Computed values

## triclinic Mn9 Nb1 Ta2 (P1)
r²SCAN results
tantalum 5d density of states at the Fermi energy per eV per tantalum atom: 0.75
niobium 4d density of states at the Fermi energy per eV per niobium atom: 0.84
manganese 3d density of states at the Fermi energy per eV per manganese atom: 0.64